Relaxed structures from a DFT study of the reaction AlMe* → Al* + Me* (further dissociation; following AlMe3 → AlMe2* + Me* and then AlMe2* → AlMe* + Me*; the grafted Al is bonded to three Cu of the surface) on bare Cu(111)

They can include metastable forms and reference structures, such as a clean host or a free molecule. Learned potentials proposed many of the starting structures, and made any amorphous part.

A slab (AlC3Cu64H9), relaxed in r2SCAN+rVV10 with the first 32 atoms held:
77
Lattice="10.07 0 0 -5.035 8.7209 0 0 0 22.5" pbc="T T F"
Cu 0 1.454 6
Cu 2.518 1.454 6
Cu 5.035 1.454 6
Cu 7.552 1.454 6
Cu -1.259 3.634 6
Cu 1.259 3.634 6
Cu 3.776 3.634 6
Cu 6.294 3.634 6
Cu -2.518 5.814 6
Cu 0 5.814 6
Cu 2.518 5.814 6
Cu 5.035 5.814 6
Cu -3.776 7.994 6
Cu -1.259 7.994 6
Cu 1.259 7.994 6
Cu 3.776 7.994 6
Cu 1.259 0.727 8.056
Cu 3.776 0.727 8.056
Cu 6.294 0.727 8.056
Cu 8.811 0.727 8.056
Cu 0 2.907 8.056
Cu 2.518 2.907 8.056
Cu 5.035 2.907 8.056
Cu 7.552 2.907 8.056
Cu -1.259 5.087 8.056
Cu 1.259 5.087 8.056
Cu 3.776 5.087 8.056
Cu 6.294 5.087 8.056
Cu -2.518 7.267 8.056
Cu 0 7.267 8.056
Cu 2.518 7.267 8.056
Cu 5.035 7.267 8.056
Cu 2.516 0.002 10.088
Cu 7.543 0.004 10.097
Cu 1.223 2.164 10.099
Cu 3.781 2.19 10.095
Cu 6.315 2.167 10.123
Cu 8.803 2.187 10.096
Cu 0.001 4.364 10.072
Cu 2.535 4.35 10.114
Cu 5.029 4.352 10.095
Cu -1.271 6.548 10.084
Cu 1.257 6.538 10.072
Cu 6.291 6.541 10.088
Cu 3.773 6.58 10.099
Cu -5.021 8.713 10.134
Cu 5.01 0.017 10.159
Cu 7.525 4.373 10.159
Cu 2.491 1.468 12.067
Cu 1.255 3.602 12.112
Cu -1.245 3.676 12.124
Cu -0.015 5.822 12.084
Cu 2.544 5.833 12.111
Cu 5.01 5.829 12.067
Cu 1.229 7.96 12.124
Cu 7.59 1.431 12.161
Cu -0.011 1.452 12.2
Cu 5.036 1.468 12.19
Cu 3.77 3.638 12.232
Cu 6.282 3.625 12.189
Cu -2.537 5.83 12.194
Cu -3.747 7.977 12.168
Cu -1.283 8.002 12.195
Cu 3.772 8.004 12.2
C 8.785 0.743 13.878
C 5.134 2.849 13.877
C -2.609 7.321 13.877
Al 1.25 5.094 13.983
H 7.906 1.249 14.304
H -0.411 1.255 14.307
H 5.138 1.831 14.299
H 4.261 3.352 14.316
H 6.019 3.351 14.299
H -2.6 6.303 14.293
H -3.48 7.825 14.324
H -1.722 7.823 14.292
H 3.745 8.45 14.306

A slab (AlC3Cu64H9), relaxed in r2SCAN+rVV10 with the first 32 atoms held:
77
Lattice="10.07 0 0 -5.035 8.7209 0 0 0 22.5" pbc="T T F"
Cu 0 1.454 6
Cu 2.518 1.454 6
Cu 5.035 1.454 6
Cu 7.552 1.454 6
Cu -1.259 3.634 6
Cu 1.259 3.634 6
Cu 3.776 3.634 6
Cu 6.294 3.634 6
Cu -2.518 5.814 6
Cu 0 5.814 6
Cu 2.518 5.814 6
Cu 5.035 5.814 6
Cu -3.776 7.994 6
Cu -1.259 7.994 6
Cu 1.259 7.994 6
Cu 3.776 7.994 6
Cu 1.259 0.727 8.056
Cu 3.776 0.727 8.056
Cu 6.294 0.727 8.056
Cu 8.811 0.727 8.056
Cu 0 2.907 8.056
Cu 2.518 2.907 8.056
Cu 5.035 2.907 8.056
Cu 7.552 2.907 8.056
Cu -1.259 5.087 8.056
Cu 1.259 5.087 8.056
Cu 3.776 5.087 8.056
Cu 6.294 5.087 8.056
Cu -2.518 7.267 8.056
Cu 0 7.267 8.056
Cu 2.518 7.267 8.056
Cu 5.035 7.267 8.056
Cu 5.011 0.025 10.149
Cu 7.543 0.001 10.089
Cu 10.062 0.005 10.093
Cu 1.229 2.155 10.085
Cu 3.776 2.195 10.106
Cu 6.309 2.171 10.122
Cu 8.806 2.188 10.089
Cu 2.539 4.348 10.095
Cu -0.004 4.384 10.097
Cu 5.021 4.353 10.106
Cu 7.519 4.368 10.149
Cu -3.762 6.53 10.098
Cu -1.254 6.538 10.101
Cu 1.236 6.532 10.097
Cu 3.783 6.579 10.085
Cu -2.502 8.714 10.098
Cu 2.49 1.446 12.094
Cu -1.253 3.644 12.093
Cu 1.225 3.58 12.067
Cu 5.027 5.842 12.095
Cu 2.547 5.869 12.067
Cu -3.787 8 12.071
Cu 1.253 7.983 12.093
Cu -0.014 1.442 12.206
Cu 7.591 1.43 12.151
Cu 5.032 1.472 12.191
Cu 6.276 3.627 12.19
Cu -2.51 5.834 12.202
Cu -1.273 7.976 12.203
Cu 3.78 8.012 12.206
Cu 3.743 3.653 12.273
Cu 0.017 5.804 12.27
C 8.756 0.76 13.883
C 5.267 2.773 13.901
C -1.507 6.683 13.919
Al 1.85 4.745 13.991
H -0.442 1.271 14.316
H 7.875 1.271 14.299
H 5.29 1.745 14.299
H 6.17 3.264 14.299
H -2.411 6.194 14.314
H -1.536 7.711 14.314
H 3.71 8.47 14.316
H 4.415 3.266 14.384
H -0.653 6.19 14.396

A slab (AlC3Cu64H9), relaxed in r2SCAN+rVV10 with the first 32 atoms held:
77
Lattice="10.07 0 0 -5.035 8.7209 0 0 0 22.5" pbc="T T F"
Cu 0 1.454 6
Cu 2.518 1.454 6
Cu 5.035 1.454 6
Cu 7.552 1.454 6
Cu -1.259 3.634 6
Cu 1.259 3.634 6
Cu 3.776 3.634 6
Cu 6.294 3.634 6
Cu -2.518 5.814 6
Cu 0 5.814 6
Cu 2.518 5.814 6
Cu 5.035 5.814 6
Cu -3.776 7.994 6
Cu -1.259 7.994 6
Cu 1.259 7.994 6
Cu 3.776 7.994 6
Cu 1.259 0.727 8.056
Cu 3.776 0.727 8.056
Cu 6.294 0.727 8.056
Cu 8.811 0.727 8.056
Cu 0 2.907 8.056
Cu 2.518 2.907 8.056
Cu 5.035 2.907 8.056
Cu 7.552 2.907 8.056
Cu -1.259 5.087 8.056
Cu 1.259 5.087 8.056
Cu 3.776 5.087 8.056
Cu 6.294 5.087 8.056
Cu -2.518 7.267 8.056
Cu 0 7.267 8.056
Cu 2.518 7.267 8.056
Cu 5.035 7.267 8.056
Cu 0 0 10.102
Cu 2.52 0.034 10.138
Cu 5.017 0.035 10.112
Cu 7.554 0.002 10.088
Cu -1.259 2.184 10.088
Cu 1.235 2.171 10.13
Cu 3.761 2.19 10.121
Cu 6.311 2.17 10.124
Cu 0.032 4.338 10.094
Cu 2.528 4.35 10.143
Cu 5.018 4.358 10.094
Cu 7.524 4.358 10.109
Cu 1.249 6.538 10.058
Cu 6.292 6.541 10.085
Cu -1.267 6.555 10.076
Cu 3.763 6.566 10.121
Cu -1.274 3.657 12.077
Cu -2.528 5.824 12.13
Cu -0.053 5.772 12.068
Cu 2.505 5.835 12.148
Cu 5.031 5.848 12.097
Cu -3.754 7.969 12.105
Cu 1.229 8.025 12.066
Cu -0.052 1.425 12.166
Cu 7.587 1.439 12.16
Cu 2.467 1.469 12.216
Cu 5.038 1.476 12.194
Cu 6.294 3.642 12.175
Cu 3.818 3.66 12.206
Cu -1.249 7.99 12.177
Cu 3.769 7.99 12.218
Cu 1.269 3.611 12.251
C 8.799 0.785 13.884
C 5.241 2.93 13.885
C 1.879 2.604 14.004
Al 1.002 6.622 13.98
H 7.899 1.268 14.293
H 2.206 1.599 14.322
H 5.115 1.914 14.291
H 6.202 3.293 14.281
H 3.754 8.483 14.287
H -0.417 1.281 14.358
H 0.891 2.753 14.449
H 4.481 3.556 14.361
H 2.553 3.317 14.476

A slab (AlC3Cu64H9), relaxed in r2SCAN+rVV10 with the first 32 atoms held:
77
Lattice="10.07 0 0 -5.035 8.7209 0 0 0 22.5" pbc="T T F"
Cu 0 1.454 6
Cu 2.518 1.454 6
Cu 5.035 1.454 6
Cu 7.552 1.454 6
Cu -1.259 3.634 6
Cu 1.259 3.634 6
Cu 3.776 3.634 6
Cu 6.294 3.634 6
Cu -2.518 5.814 6
Cu 0 5.814 6
Cu 2.518 5.814 6
Cu 5.035 5.814 6
Cu -3.776 7.994 6
Cu -1.259 7.994 6
Cu 1.259 7.994 6
Cu 3.776 7.994 6
Cu 1.259 0.727 8.056
Cu 3.776 0.727 8.056
Cu 6.294 0.727 8.056
Cu 8.811 0.727 8.056
Cu 0 2.907 8.056
Cu 2.518 2.907 8.056
Cu 5.035 2.907 8.056
Cu 7.552 2.907 8.056
Cu -1.259 5.087 8.056
Cu 1.259 5.087 8.056
Cu 3.776 5.087 8.056
Cu 6.294 5.087 8.056
Cu -2.518 7.267 8.056
Cu 0 7.267 8.056
Cu 2.518 7.267 8.056
Cu 5.035 7.267 8.056
Cu -0.007 0.019 10.117
Cu 5.022 0.026 10.122
Cu 7.542 0.017 10.107
Cu 1.235 2.185 10.114
Cu 3.771 2.187 10.095
Cu 6.298 2.176 10.116
Cu 8.806 2.187 10.097
Cu -0.02 4.359 10.109
Cu 2.543 4.359 10.129
Cu 5.031 4.356 10.087
Cu -3.779 6.548 10.084
Cu -1.262 6.544 10.096
Cu 1.26 6.535 10.09
Cu 3.763 6.544 10.067
Cu -2.527 8.718 10.097
Cu 7.535 4.347 10.151
Cu 2.484 1.442 12.092
Cu 1.275 3.658 12.131
Cu -2.527 5.825 12.133
Cu -0.015 5.819 12.14
Cu 5.024 5.817 12.084
Cu -1.271 7.998 12.125
Cu 1.232 7.999 12.126
Cu 3.741 7.974 12.111
Cu -0.014 1.471 12.21
Cu 5.023 1.461 12.191
Cu 7.587 1.451 12.164
Cu -1.263 3.624 12.2
Cu 3.769 3.618 12.23
Cu 6.247 3.64 12.175
Cu -3.775 8.001 12.151
Al 2.515 5.828 12.314
C 8.764 2.186 13.864
C 5.097 2.874 13.87
Cu 4.97 7.225 14.009
H -0.434 1.678 14.301
H 7.887 1.663 14.277
H 5.128 1.854 14.286
H -1.316 3.197 14.3
H 4.227 3.359 14.333
H 5.978 3.395 14.28
H -3.64 8.548 15.577
C -4.457 7.834 15.699
H 4.783 8.304 16.235
H 5.969 6.963 16.255
